Simulation summary

## Ti3CrC3N in Cm
r2SCAN meta-GGA results
density of states within about 0.4 eV of the Fermi energy: 0.218 states/eV per atom
largest atomic spin magnetic moment: 2.317 μB

## Nb10Si6C in P-31m, neutral Nb vacancy (site 2 of 3), 34-atom cell
DFT (PBEsol) results
density of states within about 0.4 eV of the Fermi energy: 0.461 states/eV per atom

## intermetallic BaCa2Au2 in Cmc21, Sr_Ba, 1 out of 6
DFT (PBEsol) results
density of states within about 0.4 eV of the Fermi energy: 0.712 states/eV per atom

## intermetallic Sc2FePt in Fm-3m, Ni_Fe, 1 out of 8
BLYP results
density of states within about 0.4 eV of the Fermi energy: 0.538 states/eV per atom
spin polarization P close to the Fermi level: 13.07 %

## intermetallic Mg6YTi in P4/mmm, neutral Ti_Y, supercell of 32 atoms
r2SCAN meta-GGA results
density of states within about 0.4 eV of the Fermi energy: 0.590 states/eV per atom
spin polarization P close to the Fermi level: -6.47 %
total spin moment m_s of the cell: 10.07 μB
largest atomic spin magnetic moment: 1.743 μB

## intermetallic Ti4NiPt in P4/mmm
BEEF-vdW results
density of states within about 0.4 eV of the Fermi energy: 0.871 states/eV per atom

## Ca2Ir2GaSi in P4mm
r²SCAN+SOC results
density of states within about 0.4 eV of the Fermi energy: 0.388 states/eV per atom

## LiCu2Si (lithium copper silicide) in Fm-3m, Cd_Cu, 1 out of 16
HSE06 hybrid DFT results
density of states within about 0.4 eV of the Fermi energy: 0.181 states/eV per atom